Calculated properties

Ti5Si3 (P63/mcm), F migration by the interstitial mechanism
functional: RPBE on rescaled r2SCAN geometries
remark: not checked against measurements
migration barrier for diffusion along [001] (without zero-point energy): 1.57 eV
migration barrier for diffusion along [001] (with zero-point energy from r2SCAN): 1.58 eV